Calculated properties

We ran r2SCAN on diffusion of the Si self-interstitial along the (110) twin boundary in MnP-type NiSi (remark: not checked against measurements; the defect's lowest form includes an antisite, and might come apart; a path might leave an antisite behind; may depend on the cell's width) and found that its migration barrier (along [1-10]) is 1.20 eV, its migration barrier in the easiest direction minus the bulk's is 0.05 eV and its migration barrier in the easiest direction minus the bulk's, plus the segregation energy is -0.58 eV. When Ru_i migration in ZrB2 (zirconium diboride) (P6/mmm) is calculated with optB86b-vdW on r²SCAN geometries (remark: not checked against measurements), the migration barrier (within the (001) plane) is 2.32 eV, the migration barrier (in all three dimensions) is 2.87 eV, the energy of the true interstitial above the lowest form, where it takes a host atom's site is 1.87 eV and the migration barrier as a true interstitial, never resting on a host atom's site is 0.44 eV. We ran PBEsol on the Al vacancy on Al-terminated θ-CuAl2(110) (surface atoms displaced to the lowest-energy structure found in the as-cut cell) (remark: the same calculation in r2SCAN missed its lab check on pure metals' adatoms; the path runs obliquely to this direction) and found that its migration barrier (along [1-11]) is 0.75 eV, its activation energy of diffusion, formation plus migration (along [1-11], stoichiometric crystal at 300 °C) is 1.27 eV, its migration barrier (across [1-11]) is 0.76 eV and its activation energy of diffusion, formation plus migration (across [1-11], stoichiometric crystal at 300 °C) is 1.28 eV. We ran r2SCAN on vacancy-assisted gold migration in Ti2N (dititanium nitride) (P4_2/mnm) (substitutional on the Ti site, paired with V_Ti) (remark: not checked against measurements; activation energies built on it missed their lab check) and found that its migration barrier (along [001]) is 2.39 eV, its upper bound on the migration barrier (in all three dimensions) is 2.78 eV and its top of the highest hop in which the guest moves (above the lowest guest-vacancy pair) is 1.00 eV. When Ti_i migration in HfZrO4 (HZO) (Pc) (an ordered alloy, path: the lowest for long-range travel along one line, charge +2) is calculated with PBEsol (remark: depends on the cell's size; a change of spin could lower the barrier; not checked against measurements), the migration barrier is 2.89 eV. When the point defect V_Si in Mo5Si3 (pentamolybdenum trisilicide) (I4/mcm) is calculated with r2SCAN (remark: this method missed its lab check on diffusion in compounds; a lower path may exist), the migration barrier (in the basal plane) is 5.75 eV and the activation energy of diffusion, formation plus migration (in the basal plane, stoichiometric crystal at 300 °C) is 7.27 eV. When Ag_i migration in c-indium oxide (path: the lowest for long-range travel, charge +1) is calculated with HSE06 (remark: not checked against measurements), the migration barrier is 1.20 eV, the migration volume (positive if pressure raises the barrier) is 4.0 Å³, the slope of the migration barrier with tensile biaxial strain in the (001) plane (minimum over orientations) is -91 meV/%, the slope of the migration barrier with tensile biaxial strain in the (001) plane (maximum over orientations) is 5 meV/%, the slope of the migration barrier with tensile strain under uniaxial stress along [110] (minimum over orientations) is -34 meV/% and the slope of the migration barrier with tensile strain under uniaxial stress along [110] (maximum over orientations) is 37 meV/%. We ran r2SCAN on the carbon–vacancy pair moving on the oxygen sublattice in anatase (titanium dioxide) (path: the lowest for long-range travel along one line, charge 0) (remark: not checked against measurements) and found that its migration barrier is 2.04 eV. When the bismuth–vacancy pair moving on the silicon sublattice in Si (silicon) (path: the lowest for long-range travel, charge -1) is calculated with HSE06 (remark: a change of spin could lower the barrier), the migration barrier is 1.95 eV. We ran PBEsol on Al_i migration in C-type yttrium oxide (path: the lowest for long-range travel, charge +3) (remark: not checked against measurements) and found that its migration barrier is 1.78 eV, its migration volume (positive if pressure raises the barrier) is -4.3 Å³, its slope of the migration barrier with tensile biaxial strain in the (001) plane (minimum over orientations) is -12 meV/%, its slope of the migration barrier with tensile biaxial strain in the (001) plane (maximum over orientations) is 75 meV/%, its slope of the migration barrier with tensile strain under uniaxial stress along [110] (minimum over orientations) is -47 meV/% and its slope of the migration barrier with tensile strain under uniaxial stress along [110] (maximum over orientations) is 85 meV/%. When F migration by the interstitial mechanism in HfO2 (Pca21) (path: the lowest for long-range travel along one line, charge -1) is calculated with PBEsol (remark: not checked against measurements), the migration barrier is 0.76 eV, the migration volume (positive if pressure raises the barrier) is 0.4 Å³, the slope of the migration barrier with tensile biaxial strain in the (001) plane is 45 meV/% and the slope of the migration barrier with tensile strain under uniaxial stress along [100] is 13 meV/%. When the Sc adatom on Al-terminated L12 Al3Sc(210) (ideal surface with the energetically preferred termination) is calculated with PBEsol (remark: the same calculation in r2SCAN missed its lab check on pure metals' adatoms; uses lower magnetic states in which it wasn't relaxed; this ideal face wouldn't be stable in equilibrium), the migration barrier (along [001]) is 0.81 eV. We ran PBEsol on r²SCAN geometries on vacancy-assisted silver migration in MoN (molybdenum mononitride) (Pnma) (substituting for Mo, with an Mo vacancy partner, cell setting b < c < a) (remark: not checked against measurements; the perfect host can distort, which makes this less sure; a structure wasn't relaxed in its final electronic state; activation energies built on it missed their lab check) and found that its migration barrier (along [010]) is 3.15 eV, its upper bound on the migration barrier (within the (100) plane) is 3.23 eV, its upper bound on the migration barrier (in all three dimensions) is 3.59 eV and its top of the highest hop in which the guest moves (above the lowest guest-vacancy pair) is 0.17 eV. We ran RPBE on the point defect Al_i in LiAl (lithium aluminide) (Fd-3m) (remark: the same calculation in r2SCAN missed its lab check on diffusion in compounds; its lowest form is Al on Li's site plus Li interstitial) and found that its migration barrier is 0.16 eV and its saddle-point energy relative to the unreconstructed defect is 0.09 eV. We ran r2SCAN on Ti migration by the vacancy mechanism in Ti2CN (I41/amd) (an ordered alloy, self-diffusion) (remark: not checked against measurements; activation energies built on it missed their lab check) and found that its migration barrier (in all three dimensions) is 4.57 eV. When Na migration by the interstitial mechanism in rhombohedral LaAlO3 (R-3c) (path: the lowest for long-range travel, charge +1) is calculated with PBEsol (remark: not checked against measurements), the migration barrier is 1.14 eV. When the Ti-site vacancy at the Si/Ti-terminated surface of the FeB-type TiSi(110) slab (unreconstructed surface) is calculated with RPBE (remark: the same calculation in r2SCAN missed its lab check on pure metals' adatoms; a lower path may exist; uses lower magnetic states in which it wasn't relaxed; another, rearranged cut of this plane is lower; this ideal face wouldn't be stable in equilibrium), the migration barrier (along [001]) is 2.58 eV, the activation energy of diffusion, formation plus migration (along [001], stoichiometric crystal at 300 °C) is 2.86 eV, the migration barrier (across [001]) is 3.31 eV and the activation energy of diffusion, formation plus migration (across [001], stoichiometric crystal at 300 °C) is 3.59 eV. When the Au vacancy on Al/Au-terminated P21/m AuAl(10-1) (ideal cut, lowest-energy termination, cell with β = 92°) is calculated with r2SCAN (remark: this method missed its lab check on pure metals' adatoms; a lower path may exist; this ideal face wouldn't be stable in equilibrium), the migration barrier (along [010]) is 0.62 eV, the activation energy of diffusion, formation plus migration (along [010], stoichiometric crystal at 300 °C) is 1.04 eV, the migration barrier (across [010]) is 1.18 eV and the activation energy of diffusion, formation plus migration (across [010], stoichiometric crystal at 300 °C) is 1.60 eV. When the Cu adatom on Al-terminated D513 Cu2Al3(0001) (ideal cut) is calculated with r2SCAN (remark: this method missed its lab check on pure metals' adatoms; no saddle was resolved above the path's highest minimum; the saddle point is unconfirmed; another, rearranged cut of this plane is lower; this ideal face wouldn't be stable in equilibrium), the migration barrier is 1.37 eV. We ran PBEsol on Ru migration by the vacancy mechanism in Au (Fm-3m) (path: the lowest for long-range travel, on Au's site, paired with a vacancy of Au) and found that its migration barrier is 1.61 eV. When diffusion of the Si self-interstitial in bulk CoSi2 is calculated with rev-vdW-DF2 (remark: the same calculation in r2SCAN missed its lab check; the defect's lowest form includes an antisite, and might come apart), the migration barrier is 2.62 eV. When Zn_i migration in zinc-blende SiGe (an ordered alloy, path: the lowest for long-range travel, charge +2) is calculated with HSE06 (remark: not checked against measurements), the migration barrier is 0.38 eV. We ran PBEsol on Lu_Al–V_Al defect complex in Al2Lu intermetallic (Fd-3m) (remark: the same calculation in r2SCAN missed its lab check on diffusion in compounds) and found that its migration barrier is 1.11 eV and its activation energy of diffusion, formation plus migration (stoichiometric crystal at 300 °C) is 3.85 eV. When vacancy-assisted nickel migration in Ta (tantalum) (Im-3m) (substitutional on the Ta site, paired with V_Ta) is calculated with r2SCAN (remark: not checked against measurements), the migration barrier (in all three dimensions) is 1.46 eV, the top of the highest hop in which the guest moves (above the lowest guest-vacancy pair) is 1.46 eV and the solute-vacancy binding energy (positive if they attract) is 0.42 eV.